[HSE06 hybrid DFT] hexagonal OZr, +1.5% biaxial strain parallel to (0001): density of electronic states g(E) within roughly 0.2 eV on either side of the Fermi level = 0.029 states/eV per atom
[HSE06 hybrid DFT] IrNi3Si4Zr2 [P-4m2], (001) biaxial strain, ε∥ = +1%, ε⊥ = 0: density of electronic states g(E) within roughly 0.2 eV on either side of the Fermi level = 0.203 states/eV per atom
[MVS] Ag2Pd3 [P4/mmm], +2% biaxial strain parallel to (001) (remark: doubtful): density of electronic states g(E) within roughly 0.2 eV on either side of the Fermi level = 0.800 states/eV per atom
[PBEsol+SOC] Mg2Sc2Co [I4/mmm]: density of electronic states g(E) within roughly 0.2 eV on either side of the Fermi level = 0.593 states/eV per atom, maximum magnitude of the site-projected orbital moment = 0.034 Bohr magnetons